Calculated properties

According to r²SCAN, PbTiF6 [Fm-3m, no. 225] (constrained to the CaTiF6 lattice) (remark: without LO-TO splitting) has a top optical phonon of 738 cm-1.
According to MACE-MPA-0 (machine-learned potential), Zr2PdAu3Al2 [P3m1, no. 156] (remark: without LO-TO splitting) has a top optical phonon of 273 cm-1.
According to HSEsol, ZrCuGeSi [P4/nmm, no. 129] (remark: without LO-TO splitting) has a top optical phonon of 358 cm-1.
According to PBEsol, TaNb4VC3 [P3m1, no. 156] (remark: without LO-TO splitting) has a top optical phonon of 658 cm-1.
According to BLYP, ScRhZn4 [F-43m, no. 216] (remark: without LO-TO splitting) has a top optical phonon of 328 cm-1.
According to PBEsol, ZnMg3S3Se [R3m, no. 160] (remark: without LO-TO splitting) has a top optical phonon of 389 cm-1.
According to PBEsol, SrCaPt2Ge6 [Amm2, no. 38] (constrained to the BaSrPt2Ge6 lattice) (remark: without LO-TO splitting) has a top optical phonon of 236 cm-1.
According to HSE06, Al2BiSe [R-3m] (remark: without LO-TO splitting) has a top optical phonon of 257 cm-1.
According to PBEsol, K2TlCl3 [Immm, no. 71] ((100) plane strained biaxially by +0.5%) (remark: without LO-TO splitting) has a top optical phonon of 142 cm-1.
According to PET-MAD-S 1.6 (machine-learned potential), Mg2Be3S4Se [Imm2, no. 44] (remark: without LO-TO splitting) has a top optical phonon of 604 cm-1.
At the r²SCAN level, Ni3In2Se2 [R-3m] (-2.25% biaxial strain in the (11-20) plane) (remark: without LO-TO splitting) shows a top optical phonon of 347 cm-1.
At the rVV10 level, VTe2 [P-6m2, no. 187] (constrained to the MoTe2 lattice) (remark: without LO-TO splitting) shows a top optical phonon of 282 cm-1.
At the PET-OMAD-S (machine-learned potential) level, Ru2CuAg [Pmmm, no. 47] (remark: without LO-TO splitting) shows a top optical phonon of 240 cm-1.
According to PET-OMat-S (machine-learned potential), CsRb2TlCl6 [R3, no. 146] (remark: without LO-TO splitting) has a top optical phonon of 226 cm-1.
According to PET-OMAD-S (machine-learned potential), CsTl2I3 [P-3m1, no. 164] (constrained to the CsK2I3 lattice) (remark: without LO-TO splitting) has a top optical phonon of 75 cm-1.
According to PBEsol, Y2TeSeF2 [C2/m, no. 12] ((010) plane strained biaxially by -0.5%) (remark: without LO-TO splitting) has a top optical phonon of 434 cm-1.
According to r2SCAN+D4, CsCuSe [Cmcm] (+2.4% uniaxial strain along [100]) (remark: without LO-TO splitting) has a top optical phonon of 336 cm-1.
At the PET-OMat-S+D3(BJ) (machine-learned potential) level, C6N4 [P21/c, no. 14] (remark: without LO-TO splitting) shows a top optical phonon of 2274 cm-1.
According to PET-OMat-S (machine-learned potential), RbNaAsH [P3m1, no. 156] (remark: without LO-TO splitting) has a top optical phonon of 1932 cm-1.
At the PBEsol level, Ti6AgSb2 [P-62m] (remark: without LO-TO splitting) shows a top optical phonon of 282 cm-1.
According to PET-MAD-S 1.6 (machine-learned potential), Ca3NAs [P63/mmc, no. 194] (remark: without LO-TO splitting) has a top optical phonon of 660 cm-1.
According to r²SCAN, Zn6HgS6Se [R3m] (remark: without LO-TO splitting) has a top optical phonon of 338 cm-1.
At the HSEsol level, ZnYSn2 [P4/mmm, no. 123] (remark: without LO-TO splitting) shows a top optical phonon of 194 cm-1.
At the PBEsol level, ScTiN2 [R-3m, no. 166] (remark: without LO-TO splitting) shows a top optical phonon of 632 cm-1.